Calculated properties

mBEEF predicts that Ca2SiTeSe3 (Amm2) has an energy of formation of -1.18 eV/atom.
MACE-MPA-0 (machine-learned potential) predicts that Ir5Fe (Cm, no. 8) has a shear modulus (Hill average) of 154.0 GPa, a Young's modulus (Hill average) of 398.1 GPa, a Poisson's ratio (Hill average) of 0.293, a longitudinal speed of sound in a polycrystal of 5.132 km/s, a transverse speed of sound in a polycrystal of 2.777 km/s and an elastic Debye temperature of 381.9 K.